{"formula": "LaPtGa2 intermetallic", "sg": "Cmmm, #65", "case": "-1.5% biaxial strain in the (010) plane", "xc": "r2SCAN", "calculated band gap [eV]": 0.00}
{"formula": "CH4N2Se", "sg": "P-421m, #113", "xc": "HSE12s", "calculated band gap [eV]": 4.53}
{"formula": "ScGe2SbTe5", "sg": "P3m1, #156", "xc": "MS2", "calculated band gap [eV]": 0.43}
{"formula": "Nb2Co", "sg": "P-3m1", "case": "-3% biaxial strain in the (0001) plane, other dimensions held", "xc": "PBEsol", "calculated band gap [eV]": 0.00}
{"formula": "HfZrSeO5", "sg": "Pm", "case": "-0.5% uniaxial strain along [010]", "xc": "r2SCAN50", "calculated band gap [eV]": 4.51}
{"formula": "C14H10N4Te4", "sg": "P-1, #2", "case": "at 1 GPa", "xc": "HISS", "calculated band gap [eV]": 0.00}
{"formula": "SnPd intermetallic", "sg": "Pnma, #62", "xc": "BEEF-vdW", "calculated band gap [eV]": 0.00, "lab value": "band gap = 0 eV (B31, a metal, no gap)"}
{"formula": "Ca6Cd2N", "sg": "Fm-3m", "case": "+1% biaxial strain in the (111) plane, other dimensions held", "xc": "PBEsol+D3(BJ)", "calculated band gap [eV]": 0.00}
{"formula": "calcium nickel manganese oxide (Ca3NiMnO6)", "sg": "R-3c, #167", "case": "-2.4% biaxial strain in the (11-20) plane", "xc": "LAK", "remark": "not the ground state", "calculated band gap [eV]": 2.52}
{"formula": "Ba2Cu2PBiO", "sg": "Cm, #8", "xc": "PBEsol", "calculated band gap [eV]": 0.00}
{"formula": "Sc4AlSiNO8", "sg": "P21/c, #14", "case": "on the lattice of Y4AlSiNO8", "xc": "AK13", "calculated band gap [eV]": 4.01}
{"formula": "YLuAu6 intermetallic", "sg": "Pmm2, #25", "case": "+0.75% uniaxial strain along [001]", "xc": "HSE06", "calculated band gap [eV]": 0.00}
{"formula": "tungsten molybdenum oxide (W3MoO12)", "sg": "I4mm, #107", "case": "at 9 GPa", "xc": "mTASK", "calculated band gap [eV]": 1.12}
{"formula": "Pb2MgSSe2", "sg": "I4mm, #107", "xc": "GW (G0W0@HSE06)", "calculated band gap [eV]": 1.86}
{"formula": "Si2Ge3", "sg": "R3m", "case": "at 4.5 GPa", "xc": "HSE06", "calculated band gap [eV]": 1.01, "lab value": "Si0.4Ge0.6 (alloy, amorphous): optical gap = 1.53 eV (film, hydrogenated (about 10 at.% H), E04 gap (absorption 10^4 cm-1), photothermal deflection spectroscopy)"}
{"formula": "lead tin sulfide (Pb4Sn3S7)", "sg": "Imm2, #44", "xc": "PBEsol", "calculated band gap [eV]": 0.00}